DFT results

We ran DFT-PBEsol on La3Ti2N3O4 (I-4m2) (-4.5% biaxial strain in the (001) plane, other dimensions held) and found that its hole mass (harmonic mean over directions) is 0.604 m_e, its energy relative to the unstrained cell is 82.52 meV/atom and its mean in-plane stress, positive in tension is -24.76 GPa.

We ran rev-vdW-DF2 on ordered WSe1.5Te0.5 (#156) ([11-20] axis strained uniaxially by -1%) and found that its hole mass (harmonic mean over directions) is 1.086 m_e, its energy relative to the unstrained cell is 1.216 meV/atom and its uniaxial stress, positive in tension is -1.756 GPa.

When PbSi6C7 (#119) is calculated with GFN1-xTB (tight binding) (remark: doubtful), the hole mass (harmonic mean over directions) is 1.112 m_e.

We ran DFT-PBEsol on K2TaSbO6 (P4/mmm) (remark: doubtful) and found that its hole mass (harmonic mean over directions) is 1.189 m_e.

We ran DFT-PBEsol on In2GaAl3N6 (Cm) (+1.5% biaxial strain in the (001) plane) (remark: doubtful) and found that its hole mass (harmonic mean over directions) is 1.487 m_e.

When ordered MoSe0.5Te1.5 (#156) is calculated with PBE+D2, the hole mass (harmonic mean over directions) is 1.440 m_e.

When GeSi5C5Sn (#146) (+2% biaxial (0001) strain at constant perpendicular cell length) is calculated with DFT-PBEsol, the hole mass (harmonic mean over directions) is 0.638 m_e, the energy relative to the unstrained cell is 13.68 meV/atom and the mean in-plane stress, positive in tension is 8.159 GPa.

When a two-dimensional crystal of SnGeSSe is calculated with WC, the hole mass (harmonic mean over directions) is 0.204 m_e.